Simulation summary

- CrSbPoO6 (P-31c, trigonal): r2SCAN+U calculated energy gap 2.44 eV